First-principles data

PET-OMAD-S (machine-learned potential) gives ordered PbS₀.₂₅Se₀.₅Te₀.₂₅ (C2/m) (under biaxial strain of +1.5% in the (001) plane) a mean atomic volume of 29 Å^3/atom.
WC predicts that MnCoSi (I4mm) (constrained to the MnCoGe lattice) has a net spin moment of 1.0 μB/atom.
SevenNet-0 (machine-learned potential) predicts that CrMo₃ (Fm3̄m) (under 5 GPa pressure) has a G_H of 18.73 GPa, an aggregate Young's modulus Y (VRH) of 54.88 GPa, a C11 of 320.8 GPa, a C12 of 231.2 GPa, a C44 of 9.49 GPa and a ν (Hill average) of 0.465.
r²SCAN predicts that SrNiO2 (Cmcm) has a density of states N(E) averaged over approximately E_F ± 0.2 eV of 0.349 states/eV per atom, a spin polarisation in the vicinity of the Fermi level of -98.75 % and a maximum site-projected spin moment of 1.522 μB.
AM05+SOC predicts that NbRuCoIr (F-43m) has a net spin moment of 0.4 μB/atom.
PET-OMat-S (machine-learned potential) gives ScB₃N₄ (P4̄3m) (P4̄3m ordered phase) a mean atomic volume of 8 Å^3/atom.
PBEsol predicts that Pb₂LiCuS₂F₂ (P4̄m2) has a CBM effective mass of 0.44 mₑ.
r²SCAN gives RhPd3Cu4 (I4/mmm) a mean atomic volume of 13 Å^3/atom.
r²SCAN gives Hf₂Mn₃Ga (R3̄m) (under 20 GPa pressure) a lattice parameter a of 4.746 angstrom, a cell length c of 12.10 angstrom, a crystal density of 12.49 g/cm^3, a mean distance to the closest neighbouring atom of 2.520 angstrom, a smallest first-neighbour distance of gallium of 2.437 angstrom and a longest Ga bond length in the first coordination shell of 2.437 angstrom.
sX-LDA predicts that CaNaAuGeS₄ (C2) (-4.5% equibiaxial strain in (010), other strain components zero) has a calculated bandgap energy of 2.3 eV.
HSE06 gives NiZnSi6N6 (Fm-3m) a CBM effective mass of 0.68 mₑ.
rev-vdW-DF2 gives NbVI6 (P-31m) a mean atomic volume of 35 Å^3/atom.